DFT results

| Compound | Case | Functional | Remark | ε(0/-1) − E_VBM (orthorhombic Hf0.5Zr0.5O2) [eV] | Transition level below conduction band of orthorhombic Hf0.5Zr0.5O2 (0/-1) [eV] | 0/-1 trap level above the valence band edge of amorphous SiO2 [eV] | Trap depth below the conduction band of amorphous SiO2, 0/-1 transition [eV] |
|---|---|---|---|---|---|---|---|
| interstitial H near the interface of orthorhombic Hf0.5Zr0.5O2(100) on amorphous SiO2 | 4.1 Å into the orthorhombic Hf0.5Zr0.5O2 from interface 2, bonded to 1 O at charge +1, bonded to 1 Hf + 2 Zr at charge -1 | HSE06 | one site in one model; a metastable level; the H stays a proton, with its electrons on the stack's own atoms; this method missed its lab check | 2.58 | 2.99 | 2.97 | 4.50 |